First-principles data

DFT-r2SCAN predicts that La2Ni2Se (lanthanum nickel selenide) (R-3m, no. 166) has a modulus of rigidity (G) of 22 GPa and an elastic modulus of 60 GPa.

DFT-r2SCAN gives ordered Co3Ge0.5Si0.5 (R-3m, no. 166) a modulus of rigidity (G) of 92 GPa and an elastic modulus of 241 GPa.

DFT-r2SCAN predicts that Li2PdAl (P42/mmc) has a modulus of rigidity (G) of 33 GPa and an elastic modulus of 86 GPa.

DFT-r2SCAN gives Co8Ga7Ge5 (cobalt gallium germanide) (P3m1, no. 156) a modulus of rigidity (G) of 72 GPa and an elastic modulus of 185 GPa.

DFT-r2SCAN predicts that ordered Ba0.5Sr0.5HfO3 (P4/mmm, no. 123) has a modulus of rigidity (G) of 107 GPa and an elastic modulus of 266 GPa.

r2SCAN+rVV10 gives CuMg3AlTe5 (copper magnesium aluminum telluride) (P21, no. 4) a modulus of rigidity (G) of 16 GPa and an elastic modulus of 43 GPa.

DFT-r2SCAN gives La4MgSi4 (lanthanum magnesium silicide) (Pnma, no. 62) a modulus of rigidity (G) of 33 GPa and an elastic modulus of 85 GPa.

r2SCAN+U gives wolframite-type MgWO4 (P2/c) a modulus of rigidity (G) of 70 GPa and an elastic modulus of 182 GPa.

DFT-r2SCAN predicts that Sc4GeS3 (Pnnm, no. 58) has a modulus of rigidity (G) of 64 GPa and an elastic modulus of 158 GPa.

DFT-r2SCAN predicts that CrVO4-type GaPO4 (Cmcm) has a modulus of rigidity (G) of 83 GPa and an elastic modulus of 203 GPa.

DFT-r2SCAN predicts that NbVC2 (niobium vanadium carbide) (R-3m, no. 166) has a modulus of rigidity (G) of 214 GPa and an elastic modulus of 513 GPa.

DFT-r2SCAN predicts that Sr3Sb2O6 (R-3, no. 148) has a modulus of rigidity (G) of 36 GPa and an elastic modulus of 93 GPa.

r2SCAN+rVV10 predicts that GeSi8C9 (P3m1, no. 156) has a modulus of rigidity (G) of 197 GPa and an elastic modulus of 458 GPa.

r2SCAN+D4 gives Cu2TiTe4 (copper titanium telluride) (P-3m1, no. 164) a modulus of rigidity (G) of 14 GPa and an elastic modulus of 35 GPa.

DFT-r2SCAN predicts that Pt8PSe7 (R3m, no. 160) has a modulus of rigidity (G) of 21 GPa and an elastic modulus of 55 GPa.

r2SCAN+rVV10 predicts that HgMo2Te4 (mercury molybdenum telluride) (P-6m2, no. 187) has a modulus of rigidity (G) of 20 GPa and an elastic modulus of 51 GPa.